Simulation summary

orthorhombic TiTaNi<sub>2</sub>Al<sub>3</sub>Si in Pmm2 was studied in r²SCAN, where its density of states within about 0.4 eV of the Fermi energy equals 0.617 states/eV per atom, its G<sub>H</sub> equals 63.62 GPa, its VRH-averaged elastic modulus E equals 168.1 GPa, its ν<sub>H</sub> equals 0.322, its polycrystalline longitudinal sound velocity equals 6.000 km/s and its transverse wave speed c<sub>T</sub> in a polycrystalline solid equals 3.078 km/s.